{"compound": "wurtzite gallium phosphide", "system": "(101̄0)-oriented surface, 13.5 Å film", "observed": "GaP (zincblende, F-43m): electron affinity = 3.65 eV (300 K)", "method": "revPBE", "electron affinity (EA) [eV]": 3.65}
{"compound": "ordered Zn₀.₂₅Cd₀.₇₅Se", "space_group": "I4̄2m, #121", "system": "free-standing 2D crystal, 5 layers", "method": "HSE06@PBE", "electron affinity (EA) [eV]": 4.60}